Calculated properties

Compound	Case	Theory	Remark	Result
β-Si3N4(0001) with 6.0 NH2 and 6.0 NH per nm²	band of the Si-N stretch of NH2 bonded to Hf and Si (3 modes per cell) at the reacting site before the step N-H* + N-Hf(NH2)3* → (N)2Hf(NH2)2* + NH3 (earlier: HfCl4 binds at N-H and loses Cl as HCl, then NH3 replaces the grafted group's Cl with NH2, releasing HCl (three times)), 1.5 nm² cell	rev-vdW-DF2	-	mean length of the bonds involved in the stretch 1.779 angstrom
α-cristobalite SiO2(101) with 4.9 single silanols per nm²	band of the Si-O stretch of OH bonded to Si (mixed with the bend of OH bonded to Si; motion of the slab's own bonds; 9 modes per cell) at the reacting site before the step O-SiMe3* + AlCl3 → O-AlCl2* + SiMe3Cl (earlier: SiMe3(NMe2) binds at O-H and loses NMe2 as HNMe2), 1.6 nm² cell	r2SCAN+rVV10	-	mean length of the bonds involved in the stretch 1.631 angstrom; Cartesian harmonic force constant k coupling the two atoms along their bond 26.2 eV/Å²; share of the assigned vibration in the band 55 %
amorphous InGaZnO4 with 6.9 OH/nm²	band of the O-H stretch of weakly hydrogen-bonded OH bonded to two Zn (one mode per cell) at the reacting site before the step O-H* + O-MoO2Cl* → (O)2MoO2* + HCl (earlier: MoO2Cl2 binds at O-H and loses Cl as HCl), 1.2 nm² cell	r2SCAN+rVV10	one small patch, and a learned potential made the glass	mean length of the bonds involved in the stretch 0.965 angstrom; Cartesian harmonic force constant k coupling the two atoms along their bond 48.0 eV/Å²; dHB(H···Cl) 2.57 angstrom
Si(100)-(2×1):H,NH2 (one of each per dimer, NH2 at the same end of every dimer in a row)	band of the Si-N stretch of NH2 bonded to Si (3 modes per cell) at the reacting site after the step N-H* + MoO2Cl2 → N-MoO2Cl* + HCl, 1.2 nm² cell	PBEsol	the product may have lower forms	mean length of the bonds involved in the stretch 1.752 angstrom